Simulation summary

Task: estimate the r2SCAN+rVV10 result for AuAsO2 in C2, No. 5.
Answer: ⟨q_Bader⟩(Au) 0.24 e, ⟨q_Bader⟩(As) 2.08 e and ⟨q_Bader⟩(O) -1.16 e

Q: What does r²SCAN give for Au3InAl in P21/m, No. 11?
A: The ⟨q_Bader⟩(Au) is -0.92 e, the ⟨q_Bader⟩(In) is 0.79 e and the ⟨q_Bader⟩(Al) is 1.98 e.

Task: estimate the r2SCAN+rVV10 result for GdI2Cl in C2/m, No. 12.
Answer: ⟨q_Bader⟩(Gd) 1.96 e, ⟨q_Bader⟩(I) -0.62 e and ⟨q_Bader⟩(Cl) -0.71 e

Q: What does r2SCAN+rVV10 give for CuNb2Te4 in P3m1, No. 156?
A: The ⟨q_Bader⟩(Cu) is 0.19 e, the ⟨q_Bader⟩(Nb) is 1.15 e and the ⟨q_Bader⟩(Te) is -0.62 e.

Task: estimate the r²SCAN result for ZrAuAl in P63mc.
Answer: ⟨q_Bader⟩(Zr) 1.58 e, ⟨q_Bader⟩(Au) -2.87 e and ⟨q_Bader⟩(Al) 1.29 e

Task: estimate the r2SCAN+rVV10 result for MgScInI6 in P312, No. 149.
Answer: ⟨q_Bader⟩(Mg) 1.68 e, ⟨q_Bader⟩(Sc) 1.81 e, ⟨q_Bader⟩(In) 0.68 e and ⟨q_Bader⟩(I) -0.69 e

Task: estimate the r²SCAN result for Y3FeGe3 in C2/m, No. 12.
Answer: ⟨q_Bader⟩(Y) 1.56 e, ⟨q_Bader⟩(Fe) -0.20 e and ⟨q_Bader⟩(Ge) -1.50 e

Q: What does r²SCAN give for N-phase sodium metaniobate?
A: The ⟨q_Bader⟩(Na) is 0.89 e, the ⟨q_Bader⟩(Nb) is 2.87 e and the ⟨q_Bader⟩(O) is -1.25 e.

Q: What does r²SCAN give for Sc4Ag3Au2 in P-3m1, No. 164?
A: The ⟨q_Bader⟩(Sc) is 1.57 e, the ⟨q_Bader⟩(Ag) is -0.89 e and the ⟨q_Bader⟩(Au) is -1.81 e.

Q: What does r2SCAN+U give for CaBiCrO5 in Pbca, No. 61?
A: The ⟨q_Bader⟩(Ca) is 1.64 e, the ⟨q_Bader⟩(Bi) is 1.94 e, the ⟨q_Bader⟩(Cr) is 2.11 e and the ⟨q_Bader⟩(O) is -1.14 e.

Q: What does r2SCAN+rVV10 give for K3Pm2TbS6 in C2/m?
A: The ⟨q_Bader⟩(K) is 0.80 e, the ⟨q_Bader⟩(Pm) is 1.95 e, the ⟨q_Bader⟩(Tb) is 1.96 e and the ⟨q_Bader⟩(S) is -1.38 e.

Task: estimate the r2SCAN+rVV10 result for Na2PaSnTe4 in P2/m, No. 10.
Answer: ⟨q_Bader⟩(Na) 0.85 e, ⟨q_Bader⟩(Pa) 1.88 e, ⟨q_Bader⟩(Sn) 0.77 e and ⟨q_Bader⟩(Te) -1.09 e

Q: What does r²SCAN give for BaInGa in P-6m2, No. 187?
A: The ⟨q_Bader⟩(Ba) is 1.26 e, the ⟨q_Bader⟩(In) is -0.58 e and the ⟨q_Bader⟩(Ga) is -0.68 e.

Task: estimate the r²SCAN result for Nb8Co2PdSb4 in I-42m, No. 121.
Answer: ⟨q_Bader⟩(Nb) 0.74 e, ⟨q_Bader⟩(Co) -0.98 e, ⟨q_Bader⟩(Pd) -0.53 e and ⟨q_Bader⟩(Sb) -0.86 e

Task: estimate the r²SCAN result for Ca5Au3 in P63/mcm, No. 193.
Answer: ⟨q_Bader⟩(Ca) 1.29 e and ⟨q_Bader⟩(Au) -2.15 e

Task: estimate the r²SCAN result for ScNb2Pd9 in I4/mmm, No. 139.
Answer: ⟨q_Bader⟩(Sc) 1.66 e, ⟨q_Bader⟩(Nb) 1.51 e and ⟨q_Bader⟩(Pd) -0.52 e

Task: estimate the r2SCAN+rVV10 result for Cs3RbAu2P2 in Pm, No. 6.
Answer: ⟨q_Bader⟩(Cs) 0.71 e, ⟨q_Bader⟩(Rb) 0.75 e, ⟨q_Bader⟩(Au) -0.50 e and ⟨q_Bader⟩(P) -0.94 e

Task: estimate the r2SCAN+U result for CsRb2MoF6 in P21/c, No. 14.
Answer: ⟨q_Bader⟩(Cs) 0.92 e, ⟨q_Bader⟩(Rb) 0.91 e, ⟨q_Bader⟩(Mo) 2.15 e and ⟨q_Bader⟩(F) -0.82 e

Q: What does r²SCAN give for Sr2MgAu2 in Immm, No. 71?
A: The ⟨q_Bader⟩(Sr) is 1.32 e, the ⟨q_Bader⟩(Mg) is 1.06 e and the ⟨q_Bader⟩(Au) is -1.85 e.

Q: What does r²SCAN give for Zr3Al3N in Fd-3m, No. 227?
A: The ⟨q_Bader⟩(Zr) is 1.28 e, the ⟨q_Bader⟩(Al) is -0.64 e and the ⟨q_Bader⟩(N) is -1.90 e.

Task: estimate the r²SCAN result for Sr2Cu2Sn in C2/c, No. 15.
Answer: ⟨q_Bader⟩(Sr) 1.30 e, ⟨q_Bader⟩(Cu) -0.68 e and ⟨q_Bader⟩(Sn) -1.23 e

Task: estimate the r²SCAN result for UReB4 in Cmmm, No. 65.
Answer: ⟨q_Bader⟩(U) 1.69 e, ⟨q_Bader⟩(Re) 0.31 e and ⟨q_Bader⟩(B) -0.50 e

Q: What does r²SCAN give for KNa2NiO2 in I4/mmm, No. 139?
A: The ⟨q_Bader⟩(K) is 0.75 e, the ⟨q_Bader⟩(Na) is 0.85 e, the ⟨q_Bader⟩(Ni) is 0.25 e and the ⟨q_Bader⟩(O) is -1.35 e.

Q: What does r²SCAN give for Sc2CHF in P3m1, No. 156?
A: The ⟨q_Bader⟩(Sc) is 1.84 e, the ⟨q_Bader⟩(C) is -2.13 e, the ⟨q_Bader⟩(H) is -0.68 e and the ⟨q_Bader⟩(F) is -0.87 e.